Crystal; Symmetry; System; Theory; Result
monoclinic TlNbOBr4; C2, no. 5; -; HSE06 hybrid DFT; calculated smallest direct gap 2.123 eV
monoclinic ordered Sr2Mg0.5Zn0.5Sb2; Cm, no. 8; +0.75% biaxial strain in the (001) plane; HSE06 hybrid DFT; calculated smallest direct gap 1.283 eV
ZrSe2; -; sheet; DFT-LDA; calculated smallest direct gap 1.012 eV
KLiCdS2; C2/m; -; HSE06 hybrid DFT; "calculated smallest direct gap 2.998 eV; hole mass (harmonic mean over directions) 0.809 m_e"
triclinic C10H2F4O2S; P-1, no. 2; at 4 GPa; evGW@r2SCAN; calculated smallest direct gap 6.036 eV
tetragonal ordered Cs0.5Rb0.5H; P4/mmm, no. 123; -; DFT (PBEsol); calculated smallest direct gap 2.718 eV
rhombohedral LaGaB2O6; R-3, no. 148; -; DFT (PBEsol); calculated smallest direct gap 4.907 eV
Rb4KNaBi2; P-6m2; -; B1WC; calculated smallest direct gap 0.495 eV
orthorhombic ordered MgS0.25Se0.5Te0.25; C222, no. 21; -; HSE12s; calculated smallest direct gap 3.283 eV
NaHCl2; Pnnm; +4.5% uniaxial strain along [010], other dimensions held; evGW0@r2SCAN; calculated smallest direct gap 8.835 eV
CF2OS; P21/c; -2.25% biaxial strain in the (010) plane, other dimensions held; HSE06+D3; calculated smallest direct gap 4.969 eV
Ge9Si7; P3m1; -; HSE12s; calculated smallest direct gap 1.078 eV